When an isolated sheet of ZrSnS3Se in Pmn2_1 (layer count 3) is calculated with HISS+SOC, the computed energy gap is 1.00 eV.
When a (100)-cut slab of ferric oxide (~10 Å thick, outermost Fe replaced by Al) is calculated with PBEsol, the computed energy gap is 0.00 eV.
We ran PBEsol on MgRhSb(110) surface in F-43m (film thickness 13.1 Å) and found that its computed energy gap is 0.00 eV.
We ran HISS on Sc6Ir5Pt(010) surface in Cmmm (film thickness 6.6 Å) and found that its computed energy gap is 0.00 eV.
We ran HSE06 on Mn2Fe4CoNi5 in Pmm2 and found that its computed energy gap is 0.00 eV.
We ran HSE06 on FrNbF6 in R-3 and found that its computed energy gap is 7.57 eV.
When CaScNi2Al4 in Amm2 is calculated with HSE06, the computed energy gap is 0.00 eV.
We ran vdW-DF2 on Mg6Tl3InGa6 in C2 and found that its computed energy gap is 0.00 eV.
We ran HSE06 on the (010) surface of ScSbTe in Pnma (8.1 Å film) (remark: doubtful) and found that its computed energy gap is 0.26 eV.
We ran HISS on an isolated sheet of HfZrTi2S8 in C2/m (1L nanosheet) and found that its computed energy gap is 1.63 eV.
When AlBi2Se4 in Pbam is calculated with PBEsol, the computed energy gap is 0.00 eV.
When the (001) surface of BaIrIn2 in Cmcm (12.1 Å film) is calculated with HSE03+SOC, the computed energy gap is 0.00 eV.